Computed values

| compound | space group | observed | method | remark | result |
|---|---|---|---|---|---|
| YAu | Cmcm, orthorhombic | - | r2SCAN | - | volumetric mass density 9.981 g cm⁻³; avg. NN distance r_NN 3.009 Å; lattice parameter a 3.739 Å; lattice constant b 10.98 Å; length of lattice vector c 4.634 Å; average distance from the Au site to its 9 nearest neighbors 3.040 Å |
| Ag10InSn | C2/m, monoclinic | - | r2SCAN | - | volumetric mass density 10.01 g cm⁻³; avg. NN distance r_NN 2.899 Å; lattice parameter a 8.494 Å; lattice constant b 8.479 Å; length of lattice vector c 6.407 Å; conventional unit-cell parameter β 109.3 ° |
| CoGeN2 | P6_3/mmc, hexagonal | - | r2SCAN | - | volumetric mass density 6.549 g cm⁻³; avg. NN distance r_NN 1.890 Å; lattice parameter a 2.864 Å; length of lattice vector c 11.39 Å; average distance from the Ge site to its 2 nearest neighbors 1.882 Å |
| MgZn2Sb2 | P-3m1 | - | r2SCAN | - | volumetric mass density 5.649 g cm⁻³; avg. NN distance r_NN 2.770 Å; lattice parameter a 4.333 Å; length of lattice vector c 7.206 Å; average distance from the Sb site to its 7 nearest neighbors 2.852 Å |
| MgBi2ZrO6 | R-3, rhombohedral | - | r2SCAN | - | volumetric mass density 7.633 g cm⁻³; avg. NN distance r_NN 2.161 Å; lattice parameter a 5.754 Å; length of lattice vector c 14.33 Å; average distance from the Mg site to its 6 nearest neighbors 2.125 Å |
| Ta2CrMn2Fe | C2/m | - | r2SCAN | doubtful | volumetric mass density 11.74 g cm⁻³; avg. NN distance r_NN 2.547 Å; lattice parameter a 8.304 Å; lattice constant b 4.959 Å; length of lattice vector c 4.834 Å; conventional unit-cell parameter β 124.6 ° |
| V3Re5 | P4/mmm, tetragonal | - | r2SCAN | - | volumetric mass density 16.02 g cm⁻³; avg. NN distance r_NN 2.613 Å; lattice parameter a 3.036 Å; length of lattice vector c 12.19 Å; average distance from the Re site to its 8 nearest neighbors 2.644 Å |
| B3 TiN | - | TiN (cubic, Fm-3m): density = 5.4 g/cm³ (293 K) | r2SCAN | - | volumetric mass density 4.267 g cm⁻³; avg. NN distance r_NN 1.985 Å; lattice parameter a 4.584 Å; minimum distance from Ti to any other atom 1.985 Å |
| ZrTiGeSi3 | C2, monoclinic | - | r2SCAN | - | volumetric mass density 5.191 g cm⁻³; avg. NN distance r_NN 2.614 Å; lattice parameter a 5.005 Å; lattice constant b 8.591 Å; length of lattice vector c 5.064 Å; conventional unit-cell parameter β 119.6 ° |
| Mg3Cd2O5 | Immm, orthorhombic | - | r2SCAN | - | volumetric mass density 5.753 g cm⁻³; avg. NN distance r_NN 2.135 Å; lattice parameter a 3.080 Å; lattice constant b 4.454 Å; length of lattice vector c 15.89 Å; average distance from the Cd site to its 6 nearest neighbors 2.327 Å |
| Ga2SnTe4 | C2/m, monoclinic | - | PBEsol | - | volumetric mass density 6.314 g cm⁻³; avg. NN distance r_NN 2.785 Å; lattice parameter a 14.69 Å; lattice constant b 4.227 Å; length of lattice vector c 6.957 Å; conventional unit-cell parameter β 110.6 ° |
| Ag3TaS3Se | R3m, rhombohedral | - | r2SCAN | - | volumetric mass density 4.937 g cm⁻³; avg. NN distance r_NN 2.420 Å; lattice parameter a 8.755 Å; length of lattice vector c 10.33 Å; average distance from the Ta site to its 4 nearest neighbors 2.362 Å |